Calculated properties

| Compound | Functional | Relative total energy ΔE of the rutile structure [meV atom⁻¹] |
|---|---|---|
| δ-niobium dihydride | r²SCAN | 240 |